Task: estimate the r²SCAN with spin–orbit coupling result for Li₂MnO₂ in P3̄m1.
Answer: m_orb(Mn) for M ∥ [0.50 1 −0.23] 0.002 Bohr magnetons and m_orb(Mn) for M ∥ [0.42 0.84 1] 0.002 Bohr magnetons

Task: estimate the r²SCAN with spin–orbit coupling result for Cl₆CuKV in C2.
Answer: m_orb(Cu) for M ∥ [0.64 0 1] 0.025 Bohr magnetons and m_orb(V) for M ∥ [0.64 0 1] -0.036 Bohr magnetons

Q: What does r²SCAN with spin–orbit coupling give for Ge₄Mn₄YZr in P4/mmm?
A: The orbital contribution to the Mn magnetic moment with spins oriented along the c axis is 0.011 Bohr magnetons and the orbital moment per Mn atom (M ∥ a) is 0.018 Bohr magnetons.

Task: estimate the r²SCAN with spin–orbit coupling result for BCMn₂Zr in Cmcm.
Answer: orbital moment per Zr atom (M ∥ a) -0.001 Bohr magnetons, orbital moment per Mn atom (M ∥ a) 0.006 Bohr magnetons, orbital contribution to the Zr magnetic moment with spins oriented along the c axis 0.002 Bohr magnetons and orbital contribution to the Mn magnetic moment with spins oriented along the c axis 0.006 Bohr magnetons

Task: estimate the r²SCAN with spin–orbit coupling result for Fe₅HfTa₄ in P4/mmm.
Answer: orbital contribution to the Hf magnetic moment with spins oriented along the c axis -0.035 Bohr magnetons and orbital moment per Hf atom (M ∥ a) -0.028 Bohr magnetons

Q: What does r²SCAN with spin–orbit coupling give for CFe₂GaRu in P4/mmm?
A: The orbital contribution to the Fe magnetic moment with spins oriented along the c axis is 0.050 Bohr magnetons and the orbital moment μL of Fe with magnetisation parallel to [110] is 0.054 Bohr magnetons.

Q: What does r²SCAN with spin–orbit coupling give for SrLa12Co6 in Im-3?
A: The Sr orbital moment for magnetization along the b axis is 0.003 Bohr magnetons, the Co orbital moment for magnetization along the b axis is 0.037 Bohr magnetons and the orbital moment per Co atom (M ∥ a) is 0.040 Bohr magnetons.

Task: estimate the r²SCAN with spin–orbit coupling result for CuNiS₄Sn in Imma.
Answer: orbital contribution to the Cu magnetic moment with spins oriented along the c axis 0.014 Bohr magnetons, orbital contribution to the Ni magnetic moment with spins oriented along the c axis 0.061 Bohr magnetons and Cu orbital moment for magnetization along the b axis 0.014 Bohr magnetons

Q: What does r²SCAN with spin–orbit coupling give for MnO₅S in C2/c?
A: The m_orb(Mn) for M ∥ [1 0 0.26] is -0.014 Bohr magnetons and the Mn orbital moment for magnetization along the b axis is -0.017 Bohr magnetons.

Q: What does r²SCAN with spin–orbit coupling give for CrRu₃ in Imm2?
A: The Cr orbital moment for magnetization along the b axis is 0.001 Bohr magnetons and the m_orb(Cr) for M ∥ [1 0 −0.46] is 0.010 Bohr magnetons.

Q: What does r²SCAN with spin–orbit coupling give for FePd2Cu in I4/mmm?
A: The orbital contribution to the Fe magnetic moment with spins oriented along the c axis is 0.066 Bohr magnetons, the orbital contribution to the Pd magnetic moment with spins oriented along the c axis is 0.027 Bohr magnetons, the orbital moment per Fe atom (M ∥ a) is 0.060 Bohr magnetons and the orbital moment per Pd atom (M ∥ a) is 0.028 Bohr magnetons.

Q: What does r²SCAN with spin–orbit coupling give for Al₃GaMn in Imma?
A: The Mn orbital moment for magnetization along the b axis is 0.021 Bohr magnetons and the orbital moment per Mn atom (M ∥ a) is 0.019 Bohr magnetons.